According to r2SCAN, monoclinic In7Ga3Sn2 (P2/m) has a bare Drude plasma energy of 5.42 eV, a minimum principal-axis bare plasma energy ħω_p,min of 4.66 eV, a lowest plasmon energy of 11.87 eV, a −ε1/ε2 at 633 nm of 1.0, a solar absorptance αs (opaque) of 19 % and a daylight transmission at 10 nm thickness of 13 %.
At the r2SCAN level, tetragonal La2RhIr4Ge3 (P-4m2) shows a bare Drude plasma energy of 2.45 eV, a minimum principal-axis bare plasma energy ħω_p,min of 1.76 eV, a lowest plasmon energy of 15.10 eV, a solar absorptance αs (opaque) of 46 %, a daylight transmission at 10 nm thickness of 28 % and a width of the hyperbolic frequency range of 0.00 eV.
According to r2SCAN, Ca2Ir3CuSi4 (P-4m2) has a bare Drude plasma energy of 4.32 eV, a minimum principal-axis bare plasma energy ħω_p,min of 2.90 eV, a lowest plasmon energy of 18.28 eV, a −ε1/ε2 at 633 nm of 1.2, a solar absorptance αs (opaque) of 33 % and a daylight transmission at 10 nm thickness of 42 %.
At the r2SCAN level, Sc2Au4Zn3 (C2/m) shows a bare Drude plasma energy of 4.51 eV, a minimum principal-axis bare plasma energy ħω_p,min of 4.09 eV, a lowest plasmon energy of 11.68 eV, a −ε1/ε2 at 633 nm of 0.57, a solar absorptance αs (opaque) of 35 % and a daylight transmission at 10 nm thickness of 32 %.
At the r2SCAN level, Mg3Ir3Ga2B (P-62m) shows a bare Drude plasma energy of 3.13 eV, a minimum principal-axis bare plasma energy ħω_p,min of 2.18 eV, a lowest plasmon energy of 19.58 eV, a solar absorptance αs (opaque) of 47 %, a daylight transmission at 10 nm thickness of 24 % and a width of the hyperbolic frequency range of 0.00 eV.
According to r2SCAN, monoclinic Ni4ZnSi (C2/m) has a bare Drude plasma energy of 5.35 eV, a minimum principal-axis bare plasma energy ħω_p,min of 5.11 eV, a lowest plasmon energy of 18.71 eV, a −ε1/ε2 at 633 nm of 0.56, a solar absorptance αs (opaque) of 36 % and a daylight transmission at 10 nm thickness of 35 %.
According to r2SCAN, Sr3MgGa (Cmcm) has a bare Drude plasma energy of 2.38 eV, a lowest plasmon energy of 9.53 eV, a −ε1/ε2 at 633 nm of 0.88, a solar absorptance αs (opaque) of 36 %, a daylight transmission at 10 nm thickness of 43 % and a width of the hyperbolic frequency range of 0.00 eV.
At the r2SCAN level, LaNiCuP2 (I-4m2) shows a bare Drude plasma energy of 4.26 eV, a minimum principal-axis bare plasma energy ħω_p,min of 4.07 eV, a lowest plasmon energy of 15.91 eV, a −ε1/ε2 at 633 nm of 0.00, a solar absorptance αs (opaque) of 46 % and a daylight transmission at 10 nm thickness of 39 %.
At the r2SCAN level, cubic Sr6BiO8 (Fm-3m) shows a bare Drude plasma energy of 1.23 eV, a lowest plasmon energy of 0.61 eV, an onset of interband transitions of 2.40 eV, a width of the transparency window above the plasmon of 1.78 eV, a solar absorptance αs (opaque) of 89 % and a daylight transmission at 10 nm thickness of 92 %.
According to r2SCAN, tetragonal Mg2PtAu (P4/mmm) has a bare Drude plasma energy of 7.39 eV, a minimum principal-axis bare plasma energy ħω_p,min of 6.84 eV, a lowest plasmon energy of 15.49 eV, a −ε1/ε2 at 633 nm of 1.2, a solar absorptance αs (opaque) of 20 % and a daylight transmission at 10 nm thickness of 26 %.
According to r2SCAN, tetragonal FeRh4PdGa2 (P4/mmm) has a bare Drude plasma energy of 4.32 eV, a minimum principal-axis bare plasma energy ħω_p,min of 4.13 eV, a solar absorptance αs (opaque) of 40 %, a daylight transmission at 10 nm thickness of 16 %, a width of the hyperbolic frequency range of 0.00 eV and an interband ε2 averaged over 800–2500 nm of 30.
At the r2SCAN level, monoclinic Sc2Ti2C3 (C2/m) shows a bare Drude plasma energy of 2.57 eV, a minimum principal-axis bare plasma energy ħω_p,min of 1.95 eV, a lowest plasmon energy of 13.07 eV, a solar absorptance αs (opaque) of 55 %, a daylight transmission at 10 nm thickness of 38 % and a width of the hyperbolic frequency range of 0.00 eV.